Simulation summary

V$_{2}$MgO$_{4}$ in No. 88, bands: r2scan, kelvin: 600
functional: r2SCAN+DMFT on the frontier bands at 600 K, paramagnetic
gap of the paramagnet by DMFT on the frontier bands: 2 eV
lasting local moment by DMFT on the frontier bands: 2 μB

MoMgO$_{3}$ in No. 9, bands: r2scan, kelvin: 600
functional: r2SCAN+DMFT on the frontier bands at 600 K, paramagnetic
gap of the paramagnet by DMFT on the frontier bands: 1.5 eV
lasting local moment by DMFT on the frontier bands: 2 μB